Simulation summary

Compound & Space group & System & Method & Remark & ΔE_sub [eV] \\
\hline
tellurantimony (antimony telluride) & - & Bi_Sb defect, 1 in 14 & HSE & doubtful: it includes the strain energy of another functional's geometry & -0.33 \\
Cr3GaN & R-3m & Hg substituting for Ga, 1 in 7 & r²SCAN & - & 1.44 \\
CaYPt₂ & Fm3̄m & Ir_Pt defect, 1 in 16 & r²SCAN & - & 1.16 \\
InGa3Se4 & Pmm2 & I substituting for Se (site 2 of 4), 1 in 16 & r2SCAN+D3(BJ) & - & 1.53 \\
chalcopyrite ZnGeP2 & I-42d & Cr substituting for Zn, 1 in 8 & GGA-PBEsol & - & 1.44 \\
Cu2CdSnTe4 & I-42m & Ca substituting for Cd, 1 in 4 & GGA-PBEsol & - & -1.54 \\
Sr3Sn5 & Cmcm & Ga substituting for Sn (11-fold site), 1 in 20 & optB88-vdW & doubtful: it includes the strain energy of another functional's geometry & 0.14 \\
Sc₃Rh₂In₃ & P6̄2m & Sn_In defect, 1 in 9 & rev-vdW-DF2 & doubtful: it includes the strain energy of another functional's geometry & -0.12 \\
La₂Pt₄SnSi₃ & C222 & Ge_Si defect (5-fold site), 1 in 9 & GGA-PBEsol & - & 0.38 \\
Ga₅Al₃N₆P₂ & Cm & Sn_P defect (next to 3 Al and 1 Ga), 1 in 4 & DFT-LDA & doubtful: it includes the strain energy of another functional's geometry & 4.04 \\
Ba₂P & Cmce & Sr_Ba defect, 1 in 16 & HSE & doubtful: the cells may differ in a second way, such as a distortion that only some of them made, so their differences needn't come from the stated change & 0.06 \\
discandium carbide & P3̄m1 & Ag_Sc defect, 1 in 18 & rev-vdW-DF2 & doubtful: it includes the strain energy of another functional's geometry & 1.66 \\